Simulation summary

ordered In$_{0.125}$Al$_{0.125}$Ga$_{0.75}$Sb (space group Pm), middle pair
functional: DFT-LDA
remark: doubtful: it includes the strain energy of another functional's geometry
pair interaction energy E$_{int}$ (negative values indicate attraction): 0.007 eV

Ca$_{4}$Ta$_{4}$SO$_{13}$ (space group Pmm2), middle pair
functional: GGA-PBEsol
pair interaction energy E$_{int}$ (negative values indicate attraction): -2.051 eV

Mg$_{9}$AlPd$_{4}$Cu$_{2}$ (space group Cm), middle pair
functional: PET-OMat-S (machine-learned potential)
pair interaction energy E$_{int}$ (negative values indicate attraction): 0.009 eV

W4NiIr5Co6 (space group P1), close pair
functional: GGA-PBEsol
remark: doubtful: the reference from which the result counts may be unsound
pair interaction energy E$_{int}$ (negative values indicate attraction): 0.041 eV

TaZr₅AsN₅ (space group P1), middle pair
functional: r2SCAN meta-GGA
remark: doubtful: the reference from which the result counts may be unsound
pair interaction energy E$_{int}$ (negative values indicate attraction): -1.132 eV

Hg$_{13}$Bi$_{2}$Se$_{9}$Te$_{6}$ (space group P1), close pair
functional: GGA-PBEsol
remark: doubtful
pair interaction energy E$_{int}$ (negative values indicate attraction): -0.486 eV

ZrV9Mo2Si4 (space group P1), close pair
functional: PET-OMat-S (machine-learned potential)
remark: doubtful: the cells may differ in a second way, such as a distortion that only some of them made, so their differences needn't come from the stated change
pair interaction energy E$_{int}$ (negative values indicate attraction): -0.500 eV

MgCd$_{5}$Zn$_{6}$S$_{9}$Se$_{3}$ (space group Cm), far pair
functional: HSE06 hybrid DFT
remark: doubtful: the reference from which the result counts may be unsound
pair interaction energy E$_{int}$ (negative values indicate attraction): 0.182 eV

La8SiSb5Bi2 (space group I-42d), far pair
functional: HSE06 hybrid DFT
remark: doubtful: it includes the strain energy of another functional's geometry
pair interaction energy E$_{int}$ (negative values indicate attraction): 0.042 eV

Pt$_{14}$BiSi$_{20}$ (space group P1), far pair
functional: r2SCAN meta-GGA
remark: doubtful: the cells may differ in a second way, such as a distortion that only some of them made, so their differences needn't come from the stated change
pair interaction energy E$_{int}$ (negative values indicate attraction): -0.210 eV

Sc7BiTe2Se2 (space group P1), far pair
functional: r2SCAN meta-GGA
remark: doubtful: it includes the strain energy of another functional's geometry
pair interaction energy E$_{int}$ (negative values indicate attraction): -2.414 eV

Ag9PdCu6 (space group Pm), close pair
functional: SG4
remark: doubtful: it includes the strain energy of another functional's geometry
pair interaction energy E$_{int}$ (negative values indicate attraction): 0.136 eV

Li$_{17}$CoO$_{18}$ (space group Cm), close pair
functional: r2SCAN meta-GGA
remark: doubtful: two programs disagree under PBEsol
pair interaction energy E$_{int}$ (negative values indicate attraction): -3.765 eV

ScTi$_{7}$Ni$_{4}$ (space group Imma), middle pair
functional: PET-OMAD-S (machine-learned potential)
pair interaction energy E$_{int}$ (negative values indicate attraction): 0.016 eV

Cs$_{8}$SeCl$_{5}$Br$_{2}$ (space group Imma), middle pair
functional: PET-OMat-S (machine-learned potential)
pair interaction energy E$_{int}$ (negative values indicate attraction): 0.252 eV

Mg$_{7}$AgSi$_{4}$ (space group Cm), middle pair
functional: r2SCAN+rVV10
remark: doubtful: it includes the strain energy of another functional's geometry
pair interaction energy E$_{int}$ (negative values indicate attraction): 0.577 eV

Ag$_{8}$PdZnAl$_{2}$ (space group I4mm), far pair
functional: HISS
remark: doubtful: it includes the strain energy of another functional's geometry
pair interaction energy E$_{int}$ (negative values indicate attraction): 0.168 eV

Fe$_{8}$NiGa$_{3}$ (space group P$\bar{1}$), middle pair
functional: GGA-PBEsol
remark: doubtful: the cells may differ in a second way, such as a distortion that only some of them made, so their differences needn't come from the stated change
pair interaction energy E$_{int}$ (negative values indicate attraction): -0.018 eV

Pt$_{2}$Au$_{19}$Cu$_{14}$ (space group P1), close pair
functional: SOGGA
remark: doubtful: it includes the strain energy of another functional's geometry
pair interaction energy E$_{int}$ (negative values indicate attraction): 0.020 eV

Pt$_{7}$SbS$_{8}$ (space group P1), far pair
functional: HSE06 hybrid DFT
remark: doubtful: it includes the strain energy of another functional's geometry
pair interaction energy E$_{int}$ (negative values indicate attraction): 0.306 eV

Ti$_{13}$Mo$_{13}$Si$_{2}$C$_{24}$ (space group P1), middle pair
functional: PET-MAD-S 1.6 (machine-learned potential)
pair interaction energy E$_{int}$ (negative values indicate attraction): -0.409 eV

Mg$_{25}$Sn$_{2}$Te$_{27}$ (space group R3m), far pair
functional: GGA-PBEsol
pair interaction energy E$_{int}$ (negative values indicate attraction): -0.045 eV

Hg$_{7}$BiO$_{8}$ (space group Cm), far pair
functional: r2SCAN meta-GGA
remark: doubtful: it includes the strain energy of another functional's geometry
pair interaction energy E$_{int}$ (negative values indicate attraction): -1.211 eV

Hg5BiTe6 (space group P1), close pair
functional: DFT-LDA
remark: doubtful: it includes the strain energy of another functional's geometry
pair interaction energy E$_{int}$ (negative values indicate attraction): -0.436 eV

ZrV7C4S4 (space group Cmc21), far pair
functional: DFT-LDA
remark: doubtful: it includes the strain energy of another functional's geometry
pair interaction energy E$_{int}$ (negative values indicate attraction): -0.044 eV

La$_{6}$Sc$_{3}$Pd$_{2}$Ir$_{10}$Sb$_{9}$ (space group P2), far pair
functional: r2SCAN+SOC
remark: doubtful: it includes the strain energy of another functional's geometry
pair interaction energy E$_{int}$ (negative values indicate attraction): 0.293 eV

In$_{2}$Ga$_{6}$AsSe$_{7}$ (space group P1), middle pair
functional: PET-OMat-S+D3(BJ) (machine-learned potential)
pair interaction energy E$_{int}$ (negative values indicate attraction): 0.342 eV

ordered Zn$_{0.9375}$Cd$_{0.0625}$S$_{0.625}$Te$_{0.375}$ (space group P3m1), far pair
functional: Stillinger-Weber (force field)
pair interaction energy E$_{int}$ (negative values indicate attraction): -0.011 eV

SrHf$_{14}$Si$_{9}$ (space group C2/m), middle pair
functional: HSE06 hybrid DFT
remark: doubtful: it includes the strain energy of another functional's geometry
pair interaction energy E$_{int}$ (negative values indicate attraction): 0.057 eV

Hf$_{13}$Re$_{2}$Te$_{10}$ (space group I4), far pair
functional: CHGNet 0.3.0 (machine-learned potential)
remark: doubtful: it includes the strain energy of another functional's geometry
pair interaction energy E$_{int}$ (negative values indicate attraction): 0.785 eV

SrMo$_{15}$ (space group Cmmm), middle pair
functional: PET-OMat-S (machine-learned potential)
pair interaction energy E$_{int}$ (negative values indicate attraction): -0.179 eV

Rh$_{4}$LiSn$_{7}$ (space group Imma), far pair
functional: GGA-PBEsol
remark: doubtful: the cell, or its vacuum, may be too small for this result
pair interaction energy E$_{int}$ (negative values indicate attraction): 0.166 eV